Calculated properties

Compound; Symmetry; Functional; Remark; Result
TiNiSi-type CoMnSi; -; DFT (r2SCAN); -; "elongation ratio of the Wulff shape 1.11; equilibrium crystal shape (ECS) flatness 1.057; Wulff area fraction of the main facet family 29 %; ⟨γ⟩_Wulff 2.04 J m-2; 5 nm particle formation energy -0.265 eV/atom; particle sphericity from the Wulff construction 0.95"
Nd4Te3Zn; Cmmm, no. 65; r2SCAN+rVV10; -; "elongation ratio of the Wulff shape 1.03; equilibrium crystal shape (ECS) flatness 1.05; Wulff area fraction of the main facet family 67 %; ⟨γ⟩_Wulff 0.70 J m-2; 5 nm particle formation energy -1.163 eV/atom"
Ni2YZr; P2_1/m, no. 11; DFT (r2SCAN); -; "elongation ratio of the Wulff shape 1.17; equilibrium crystal shape (ECS) flatness 1.03; Wulff area fraction of the main facet family 21 %; ⟨γ⟩_Wulff 1.481 J m-2; 5 nm particle formation energy -0.190 eV/atom; particle sphericity from the Wulff construction 0.93"
1T-Se2V; -; r2SCAN+rVV10; -; "elongation ratio of the Wulff shape 1; equilibrium crystal shape (ECS) flatness 2.22; Wulff area fraction of the main facet family 45 %; ⟨γ⟩_Wulff 0.34 J m-2; 5 nm particle formation energy -0.783 eV/atom; particle sphericity from the Wulff construction 0.84"
NiO4Se; Cmcm, no. 63; r2SCAN+U; -; "elongation ratio of the Wulff shape 1.05; equilibrium crystal shape (ECS) flatness 1.353; Wulff area fraction of the main facet family 42 %; ⟨γ⟩_Wulff 0.65 J m-2; 5 nm particle formation energy -0.923 eV/atom; particle sphericity from the Wulff construction 0.91"
NbSi2Zr2; P4/mbm, no. 127; DFT (r2SCAN); -; "elongation ratio of the Wulff shape 1; equilibrium crystal shape (ECS) flatness 1.02; Wulff area fraction of the main facet family 40 %; ⟨γ⟩_Wulff 2.247 J m-2; 5 nm particle formation energy -0.599 eV/atom; particle sphericity from the Wulff construction 0.96"
Hf4N6Zr; Cmcm, no. 63; DFT (r2SCAN); -; "elongation ratio of the Wulff shape 1.02; equilibrium crystal shape (ECS) flatness 1.127; Wulff area fraction of the main facet family 35 %; ⟨γ⟩_Wulff 1.80 J m-2; 5 nm particle formation energy -1.705 eV/atom"
O6PbTi2; C2/m, no. 12; DFT (r2SCAN); -; "elongation ratio of the Wulff shape 1.15; equilibrium crystal shape (ECS) flatness 1.03; Wulff area fraction of the main facet family 28 %; ⟨γ⟩_Wulff 0.908 J m-2; 5 nm particle formation energy -2.432 eV/atom; particle sphericity from the Wulff construction 0.91"
TaMoTe4; Pmn21; DFT (r2SCAN); -; "elongation ratio of the Wulff shape 1.03; equilibrium crystal shape (ECS) flatness 5.402; Wulff area fraction of the main facet family 71 %; ⟨γ⟩_Wulff 0.18 J m-2; 5 nm particle formation energy -0.293 eV/atom"
O8P2Sr3; C2/c, no. 15; DFT (r2SCAN); -; "elongation ratio of the Wulff shape 1.03; ⟨γ⟩_Wulff 0.66 J m-2; 5 nm particle formation energy -3.053 eV/atom; particle sphericity from the Wulff construction 0.911"
B2Fe5Ge; I4/mcm, no. 140; DFT (r2SCAN); -; "elongation ratio of the Wulff shape 1; equilibrium crystal shape (ECS) flatness 1.13; Wulff area fraction of the main facet family 34 %; ⟨γ⟩_Wulff 2.07 J m-2; 5 nm particle formation energy 0.007 eV/atom; particle sphericity from the Wulff construction 0.96"
Bi5O12Ti2; C2/m, no. 12; DFT (r2SCAN); -; "elongation ratio of the Wulff shape 1.15; equilibrium crystal shape (ECS) flatness 1.48; Wulff area fraction of the main facet family 29 %; ⟨γ⟩_Wulff 0.403 J m-2; 5 nm particle formation energy -1.820 eV/atom; particle sphericity from the Wulff construction 0.89"
tetragonal BaO2; -; DFT (r2SCAN); -; "elongation ratio of the Wulff shape 1; equilibrium crystal shape (ECS) flatness 1.433; Wulff area fraction of the main facet family 58 %; ⟨γ⟩_Wulff 0.43 J m-2; 5 nm particle formation energy -2.020 eV/atom; particle sphericity from the Wulff construction 0.79"
Ir2OSc6; P2_1/c, no. 14; DFT (r2SCAN); -; "elongation ratio of the Wulff shape 1.05; equilibrium crystal shape (ECS) flatness 1.019; Wulff area fraction of the main facet family 17 %; ⟨γ⟩_Wulff 1.43 J m-2; 5 nm particle formation energy -1.087 eV/atom; particle sphericity from the Wulff construction 0.96"
GaMn2Zn; P4/mmm, no. 123; DFT (r2SCAN); -; "elongation ratio of the Wulff shape 1.01; equilibrium crystal shape (ECS) flatness 1; ⟨γ⟩_Wulff 1.37 J m-2; 5 nm particle formation energy -0.029 eV/atom; particle sphericity from the Wulff construction 0.92"
BrHORb2; P2_1/m, no. 11; r2SCAN+rVV10; -; "elongation ratio of the Wulff shape 1.01; equilibrium crystal shape (ECS) flatness 1.146; Wulff area fraction of the main facet family 26 %; ⟨γ⟩_Wulff 0.23 J m-2; 5 nm particle formation energy -1.609 eV/atom; particle sphericity from the Wulff construction 0.90"
perovskite GdNiO3; Pnma, no. 62; DFT (r2SCAN); -; "elongation ratio of the Wulff shape 1.05; equilibrium crystal shape (ECS) flatness 1.003; Wulff area fraction of the main facet family 62 %; ⟨γ⟩_Wulff 1.44 J m-2; 5 nm particle formation energy -2.337 eV/atom; particle sphericity from the Wulff construction 0.93"
Sc5Ge4; Pnma; DFT (r2SCAN); -; "elongation ratio of the Wulff shape 1.02; equilibrium crystal shape (ECS) flatness 1; Wulff area fraction of the main facet family 24 %; ⟨γ⟩_Wulff 1.33 J m-2; 5 nm particle formation energy -0.722 eV/atom; particle sphericity from the Wulff construction 0.96"
Ni2Pt3; P-1, no. 2; DFT (r2SCAN); -; "elongation ratio of the Wulff shape 1.02; equilibrium crystal shape (ECS) flatness 1.01; ⟨γ⟩_Wulff 1.81 J m-2; 5 nm particle formation energy 0.117 eV/atom; particle sphericity from the Wulff construction 0.91"
Zr2Pd2Au; Cmcm; DFT (r2SCAN); -; "elongation ratio of the Wulff shape 1.08; equilibrium crystal shape (ECS) flatness 1; Wulff area fraction of the main facet family 22 %; ⟨γ⟩_Wulff 1.688 J m-2; 5 nm particle formation energy -0.467 eV/atom; particle sphericity from the Wulff construction 0.94"
CaPPt; Pmc2_1, no. 26; DFT (r2SCAN); -; "elongation ratio of the Wulff shape 1.09; equilibrium crystal shape (ECS) flatness 1.032; Wulff area fraction of the main facet family 29 %; ⟨γ⟩_Wulff 1.19 J m-2; 5 nm particle formation energy -1.105 eV/atom; particle sphericity from the Wulff construction 0.95"
Ba3BiSn4; I4/mcm, no. 140; r2SCAN+rVV10; with most of the surface rearranged; "elongation ratio of the Wulff shape 1; equilibrium crystal shape (ECS) flatness 1.049; Wulff area fraction of the main facet family 42 %; 5 nm particle formation energy -0.638 eV/atom"
NaTe6Zr3; P-3m1, no. 164; r2SCAN+rVV10; -; "elongation ratio of the Wulff shape 1; equilibrium crystal shape (ECS) flatness 2.82; Wulff area fraction of the main facet family 55 %; ⟨γ⟩_Wulff 0.35 J m-2; 5 nm particle formation energy -0.984 eV/atom; particle sphericity from the Wulff construction 0.77"
Bi2Mn2O7; Fd-3m, no. 227; DFT (r2SCAN); -; "elongation ratio of the Wulff shape 1; equilibrium crystal shape (ECS) flatness 1; ⟨γ⟩_Wulff 0.699 J m-2; 5 nm particle formation energy -1.586 eV/atom; particle sphericity from the Wulff construction 0.94"